DFT results

TASK on r2SCAN geometries run on GaAs (F-43m) at a substitutional Hf doping level of 3.4×10²⁰ cm⁻³ (Ga-site dopant fraction x = 1.56%), periodic array of neutral dopants, at the undoped r2SCAN lattice, no spin-orbit coupling (remark: not checked against measurements) finished: band velocity relative to the undoped band's (corrected for the array's band folding, conduction band, at the level that one electron per dopant would reach) = 0.95, spectral weight kept by the unfolded band (conduction band, at the level that one electron per dopant would reach) = 94 %, share of the band on Hf (conduction band, at the level that one electron per dopant would reach) = 3.0 %, share of the band on the replaced atom before doping (conduction band, at the level that one electron per dopant would reach) = 1.0 %
DD-PBE0 on HSE06 geometries run on argutite (germanium dioxide), Tc on the Ge site (Tc_Ge), charge +2, spin 1/2, about D2h symmetry, nucleus: O with 3 Ge at 1.89 to 1.90 Å, 3.44 Å from the atom with the most spin, mean of 4 alike finished: isotropic ¹⁷O hyperfine coupling a = -5.34 MHz, axial ¹⁷O hyperfine coupling b (A∥ = a + 2b) = -1.77 MHz, quadrupole coupling eQVzz/h of ¹⁷O = 8.25 MHz, net spin on the atom (in its Voronoi cell) = 0.009 electrons